First-principles data

We ran LAK with a full core hole on r2SCAN geometries on the mean spectrum of 8 random O atoms in a-InGaZnO (In:Ga:Zn = 3:1:1) (pristine, quenched model 6, 1 eV broadening, energies calibrated against the measured ZnO peak) (remark: not checked against measurements; a learned potential made the glass) and found that its σ_peak (O K-edge absorption, 1st of 2 peaks) is 1.08 Mb and its oxygen K-edge photoabsorption cross section at peak 2 of 2 is 0.76 Mb.

We ran r2SCAN with a full core hole on an O atom (neighbours Ga at 1.82 Å (which has 3 O), Zn at 1.97 Å (4 O), In at 2.26 Å (6 O); 1.74 Å from the defect) at an O vacancy (charge 0; the missing O was bonded to 1 In, 1 Ga and 1 Zn; nearest metals Ga at 1.4 Å, Zn at 2.0 Å, In at 2.0 Å, In at 3.3 Å and Zn at 3.4 Å) in amorphous In-Ga-Zn oxide (In:Ga:Zn = 2:3:1) (1 eV broadening, energy scale calibrated to ZnO's measured peak) (remark: not checked against measurements; a learned potential made the glass) and found that its σ_peak (O K-edge absorption, 1st of 3 peaks) is 0.98 Mb, its oxygen K-edge photoabsorption cross section at peak 2 of 3 is 0.77 Mb and its O K-edge absorption cross section at the 3rd of 3 peaks is 0.59 Mb.

We ran LAK with a full core hole on r2SCAN geometries on the mean spectrum of 8 random O atoms in amorphous indium-zinc oxide (1:2 In:Zn) (pristine, quenched model 3, 1 eV broadening, energies calibrated against the measured ZnO peak) (remark: not checked against measurements; a learned potential made the glass) and found that its O K-edge XANES peak cross-section (only peak) is 0.98 Mb.

We ran r2SCAN with half a core hole on an O atom (neighbours Zn at 1.92 Å (which has 4 O), Ga at 1.99 Å (5 O), Ga at 2.09 Å (6 O), In at 2.18 Å (6 O)) in amorphous In-Ga-Zn oxide (In:Ga:Zn = 1:2:1) (defect-free, quenched sample 8, 1 eV broadening, energy scale calibrated to ZnO's measured peak) (remark: not checked against measurements; a learned potential made the glass) and found that its σ_peak (O K-edge absorption, 1st of 2 peaks) is 1.01 Mb and its oxygen K-edge photoabsorption cross section at peak 2 of 2 is 0.91 Mb.

We ran r2SCAN with half a core hole on an O atom (neighbours Ga at 1.86 Å (which has 4 O), In at 2.09 Å (5 O), In at 2.13 Å (5 O)) in a-InGaZnO (In:Ga:Zn = 3:1:2) (pristine, quenched model 5, 1 eV broadening, energies calibrated against the measured ZnO peak) (remark: not checked against measurements; a learned potential made the glass) and found that its σ_peak (O K-edge absorption, 1st of 3 peaks) is 1.15 Mb, its oxygen K-edge photoabsorption cross section at peak 2 of 3 is 0.94 Mb and its O K-edge absorption cross section at the 3rd of 3 peaks is 0.78 Mb.

We ran r2SCAN with half a core hole on an O atom (neighbours Ga at 1.82 Å (which has 4 O), Zn at 2.00 Å (4 O), In at 2.12 Å (6 O)) in a-InGaZnO (In:Ga:Zn = 1:4:1) (pristine, quenched model 6, 1 eV broadening, energies calibrated against the measured ZnO peak) (remark: not checked against measurements; a learned potential made the glass) and found that its σ_peak (O K-edge absorption, 1st of 5 peaks) is 0.91 Mb, its oxygen K-edge photoabsorption cross section at peak 2 of 5 is 1.07 Mb, its O K-edge absorption cross section at the 3rd of 5 peaks is 0.89 Mb, its maximum cross-section of the 4th of 5 peaks in the O K-edge absorption spectrum is 0.47 Mb and its maximum cross-section of the 5th of 5 peaks in the O K-edge absorption spectrum is 0.51 Mb.

We ran r2SCAN with a full core hole on an O atom (neighbours Ga at 1.82 Å (which has 5 O), Zn at 1.91 Å (4 O), Zn at 1.93 Å (5 O)) in amorphous In-Ga-Zn oxide (In:Ga:Zn = 3:2:1) (defect-free, quenched sample 4, 1 eV broadening, energy scale calibrated to ZnO's measured peak) (remark: not checked against measurements; a learned potential made the glass) and found that its σ_peak (O K-edge absorption, 1st of 3 peaks) is 1.27 Mb, its oxygen K-edge photoabsorption cross section at peak 2 of 3 is 0.70 Mb and its O K-edge absorption cross section at the 3rd of 3 peaks is 0.38 Mb.

When an O atom (neighbours Zn at 2.06 Å (which has 5 O), In at 2.10 Å (6 O), Zn at 2.12 Å (5 O), In at 2.21 Å (6 O)) in melt-quenched amorphous InGaZnO4 (quench rate 270 K/ps) (pristine, quenched model 6, 1 eV broadening, energies calibrated against the measured ZnO peak) is calculated with LAK with a full core hole on r2SCAN geometries (remark: not checked against measurements; a learned potential made the glass), the σ_peak (O K-edge absorption, 1st of 3 peaks) is 0.90 Mb, the oxygen K-edge photoabsorption cross section at peak 2 of 3 is 0.88 Mb and the O K-edge absorption cross section at the 3rd of 3 peaks is 0.40 Mb.